rev-vdW-DF2 gives the reaction CCHCHC(CH)CHC* → CCHCHC(C)CHC* + H* on Ru(0001) a C-H distance in the transition state (breaking bond) of 1.61 Å, a magnitude of the transition state's imaginary frequency (rigid slab) of 806 cm-1, a net Bader charge on the adsorbate in the transition state of -1.41 e and a zero-point correction to the forward barrier of -0.10 eV.